DFT results

HISS run on a Ge dangling bond (backed by two Si and one Ge) with Sb in place of the Ge near the interface of SiO2 on relaxed Si0.5Ge0.5(001), 0.9 Å into the Si0.5Ge0.5 from interface 1 (remark: one site in one model; shallow levels aren't counted) finished: defect charge q stable over the whole Si0.5Ge0.5 bandgap = 0.00 e